At the HSE06 on r2SCAN geometries level, a Zn atom (bonded to 6 O; 3.84 Å from the defect) at an O vacancy holding two H (charge 0; as two H on metals; the missing O was bonded to 1 In, 1 Ga and 2 Zn; nearest metals Ga at 1.8 Å, Zn at 2.0 Å, In at 2.2 Å, Zn at 2.3 Å and In at 3.6 Å) in melt-quenched amorphous InGaZnO4 (quench rate 270 K/ps) (remark: such values missed their lab check; a learned potential made the glass) shows a quadrupole coupling C_Q of ⁶⁷Zn of -15.6 MHz.